DFT results

antifluorite lithium sulfide (biaxially strained by +2.4% in the (111) plane) was studied in PBE, where its average electron effective mass equals 0.41 m_e. zinc-blende CdTe (F-43m) (+1.2% biaxial strain in the (001) plane) was studied in WC, where its average electron effective mass equals 0.05 m_e. As measured, unstrained CdTe (F-43m) has an electron mass of 0.1 m_e (298 K).